Calculated properties

At the PET-MAD (a learned potential) level, O2 on Co(0001) with 3/8 ML of preadsorbed O away from the pair shows an O2 dissociation barrier of 0.00 eV and a dissociative chemisorption energy ΔE_diss of O2 of -5.79 eV.
According to PET-MAD (a learned potential), O2 on an Os(0001)-supported Zn monolayer precovered with 1/2 ML of oxygen has an O2 dissociation barrier of 0.00 eV and a dissociative chemisorption energy ΔE_diss of O2 of -7.18 eV.